crystal  case  theory  remark  transition level above valence band of 4H-SiC (+1/0) [eV]  transition level above valence band of 4H-SiC (0/-1) [eV]
vanadium in place of silicon close to where SiO₂ meets the polar surfaces of the 4H polytype of SiC  1.3 Å into the 4H-SiC from interface 2, the C face, (000-1), of 4H-SiC against SiO2, at a site bonded to 4 C  r²SCAN  one site in one model  0.86  1.97